First-principles data

| Compound | Symmetry | System | Functional | Remark | Formation energy [eV per atom] | expt. |
|---|---|---|---|---|---|---|
| MgCd₆S₇ | R3m, No. 160 | - | DFT-PBEsol | - | -0.73 | - |
| Ag12Bi3Sn | P4/mmm | - | BLYP | doubtful: it includes the strain energy of another functional's geometry | 0.17 | - |
| PbFBr | Cmcm, No. 63 | initial space group P21/m | LAK | doubtful: it includes the strain energy of another functional's geometry | -2.07 | - |
| K₂TiBr₄I₂ | C2/m, No. 12 | - | DFT-PBEsol | - | -1.50 | - |
| Al₆BAs₇ | R3m, No. 160 | - | DFT (r2SCAN) | - | -0.45 | - |
| Mg₃OSe₂ | Immm, No. 71 | - | hybrid DFT (HSE06) | - | -1.60 | - |
| C₆H₈Cl₂N₂Ni | P2/c, No. 13 | - | DFT (LDA) | doubtful: it includes the strain energy of another functional's geometry | -0.36 | - |
| Cu₂MgGeSe₄ | I4̄, No. 82 | - | DFT-PBEsol | - | -0.45 | - |
| Co₈Pt | I4/mmm, No. 139 | - | hybrid DFT (HSE06) | - | -0.24 | - |
| ordered Hf₃Zr₀.₅Ti₀.₅As | P4/mmm, No. 123 | - | DFT-PBEsol | - | 0.14 | - |
| Ag₄Ga | I4̄2m, No. 121 | - | DFT (r2SCAN) | - | 0.12 | - |
| PbZrPI | R3m, No. 160 | - | DFT-PBEsol | - | -0.56 | - |
| Y2MnCo3 | R-3m | - | PET-OMat-S (machine-learned potential) | - | -0.16 | - |
| ordered Zr₀.₅Ti₀.₅FeIrGa | I4̄, No. 82 | - | PET-OMat-S (machine-learned potential) | - | -0.49 | - |
| ordered Si₀.₅Ge₀.₅SbSe₃ | R3̄, No. 148 | R3̄ ordering, 100% unlike pairs | rev-vdW-DF2 | - | -0.29 | - |
| hexagonal CdS | - | - | PET-OMat-S (machine-learned potential) | - | -0.65 | formation enthalpy -161.9 kJ/mol (greenockite, 298.15 K) |
| LiCuIn₂Se₂S₂ | C2, No. 5 | - | DFT (r2SCAN) | - | -0.85 | - |
| Nb₃GeN | Cmcm, No. 63 | - | DFT (r2SCAN) | doubtful: it includes the strain energy of another functional's geometry | -0.78 | - |
| Cs₃AlF₆ | Fm3̄m, No. 225 | - | DFT (r2SCAN) | - | -3.43 | - |
| L12 TaRh3 | Pm-3m | - | DFT (LDA) | - | -0.63 | - |
| Cu₂CdSiSSe₃ | Cm, No. 8 | - | PET-OMat-S (machine-learned potential) | - | -0.41 | - |
| Cs₂Ag₂ZrSe₄ | P1, No. 1 | - | hybrid DFT (HSE06) | - | -1.04 | - |
| In₂AlN₂As | P3m1, No. 156 | - | PET-OMAD-S (machine-learned potential) | - | -0.17 | - |
| La₂RhCuGe₄ | Amm2, No. 38 | - | DFT-PBEsol | - | -0.80 | - |